DFT results

r2SCAN+rVV10 predicts that a 2D slab of rhombohedral NbS₂ [R3̄m] (1L) has a WF of 5.41 eV.

HSE12s gives a neutral Zn-site vacancy in cubic ScCo₄Zn [F4̄3m] (cell size N_atoms = 24) a DOS near EF (about ±0.4 eV) of 0.367 states/eV per atom, a spin polarisation near the Fermi level of -11.95 %, a M_tot per cell of 25.96 μ_B and a largest single-site spin moment (m_max) of 2.090 μ_B.

DFT (PBEsol) predicts that a monoclinic WAlO₄(010) slab [P2₁/c] (t_film = 9.0 Å) has an E_surf of 1.15 J m⁻².

DFT (r2SCAN) predicts that orthorhombic Ag₂HgSiS₂Se₂ [Fmm2] has an a-axis length of 8.021 angstrom, a cell length b of 8.212 angstrom and a lattice constant c of 11.72 angstrom.